Simulation summary

* Ta (space group #229), randomly distributed Nb_Ta substitutional defects, 12.0 per 100 lattice sites: GGA-PBEsol minimum Nb–Nb nearest-neighbor distance 2.81 Å, smallest separation between any niobium atom and its nearest tantalum neighbour 2.80 Å, minimum Ta–Ta nearest-neighbor distance 2.80 Å
* Ru (space group P63/mmc), randomly placed Nb atoms on Ru sites, 6.2 per 100 lattice sites: GGA-PBEsol minimum Nb–Nb nearest-neighbor distance 2.79 Å, smallest separation between any niobium atom and its nearest ruthenium neighbour 2.57 Å, minimum Ru–Ru nearest-neighbor distance 2.57 Å